HSE06 ΔSCF on r²SCAN+rVV10 geometries predicts that a C atom (in C9H22N3, which has no bond to the surface; bonded to 3 N) of reacted N,N'-diisopropyl-N'',N''-dimethylguanidine (turned into C9H22N3 (with H from the slab, with no bond to the surface)) on SiO2(101) (α-cristobalite, single SiOH: 4.9 nm⁻²) (surface coverage 0.61 nm⁻²) (remark: not checked against measurements; other products may be lower) has a core-level C 1s binding-energy shift (relative to C bonded to 3 N in gaseous Hguan) of 1.96 eV.